diamond cubic elemental silicon (No. 227), Sb_{Si} center, 3.12% Sb / GFN1-xTB (tight binding) / calculated largest spacing between adjacent energy levels near the Fermi level 0.334 eV / calculated energy separation between the highest filled and lowest empty states 0.000 eV [experiment: undoped Si (diamond structure, Fd-3m): band gap 1.12 eV]
wurtzite CdTe (P63mc), (10-10) surface, 15.9 Å film / r²SCAN+D4 / ionisation energy 5.54 eV [experiment: CdTe (F-43m): ionisation energy 5.8 eV]
SbNbSe4 (No. 10) / PBE+D3(BJ) / mean interlayer distance 5.805 angstrom
BiSbSe3 (No. 160), ultrathin sheet, 3 layers / PBE+D3(BJ) / mean nearest-neighbour distance 2.861 angstrom / thickness between the outermost atoms 25.87 angstrom / mean interlayer distance 9.464 angstrom
CaPdBr6 (No. 148), Ir_{Pd} center, 1 in 4 / DFT-PBEsol / net spin magnetization integrated over the cell 0.998 μB / largest local magnetic moment (spin contribution) 0.431 μB
ZrHfO4(001) slab (No. 13), 10.6 Å film / DFT-PBEsol / ionisation energy 5.97 eV
In2GaAlO6 (No. 8) / PBE+D3 / average volume per atom 11.9 Å³ per atom
barium dihydride (BaH2) (No. 62), (100)-oriented surface, 6.6 Å film / DFT-PBEsol / ionisation energy 4.52 eV
NaLiTaNbS6 (R3) / PET-OMat-S (machine-learned potential) / Debye characteristic temperature from elastic data 238.8 K
SrZrO2 (R3m), (11-20) surface, 5.4 Å film / DFT (r2SCAN) / electron affinity 2.52 eV
Na3LiCl4 (No. 221) / PET-OMat-S (machine-learned potential) / Γ-point frequency of the computational cell's topmost phonon branch 195.5 1/cm
tetraindium tritelluride (In4Te3) (No. 166), Va_{Te} (q = 0) center (site 2 of 2), 28-atom cell, Te-rich / DFT (r2SCAN) (remark: doubtful) / E_f 1.67 eV